DFT results

r2SCAN run on Ba2SmSbO6 (space group Fm-3m), (311) surface (remark: may be polar) finished: surface formation energy = 1.46 J m-2
r2SCAN run on rhombohedral TlLa7GaAl7O24(11-20) surface (space group #146) finished: surface formation energy = 1.41 J m-2
r²SCAN+rVV10 run on monoclinic La3NTe3(010) surface (space group #12) finished: surface formation energy = 0.68 J m-2
r²SCAN+rVV10 run on cubic Cu3PaTe4(100) surface (space group #215) (remark: may be polar) finished: surface formation energy = 0.48 J m-2
r2SCAN run on trigonal Cu2S3(0001) surface (space group #156) finished: surface formation energy = 0.34 J m-2
r²SCAN+rVV10 run on hexagonal La5Sn3Se(10-12) surface (space group #193) finished: surface formation energy = 1.05 J m-2
r2SCAN run on ThPtSi (space group I41md), (101) surface finished: surface formation energy = 1.67 J m-2
r2SCAN run on Pt4ZnGa4Si3 (space group P-43m), (110) surface finished: surface formation energy = 1.18 J m-2
r²SCAN+rVV10 run on cubic Sr2In2S3(100) surface (space group #199) finished: surface formation energy = 0.66 J m-2
r2SCAN run on tetragonal BaCoGa6(110) surface (space group #123) finished: surface formation energy = 0.94 J m-2
r²SCAN+rVV10 run on orthorhombic KV2Mo2O8(AsO4) (space group #19), (010)-oriented surface finished: surface formation energy = 0.42 J m-2
r²SCAN+rVV10 run on cubic Cu3AuI4(211) surface (space group #215) (remark: perhaps lowered by a distortion) finished: surface formation energy = 0.20 J m-2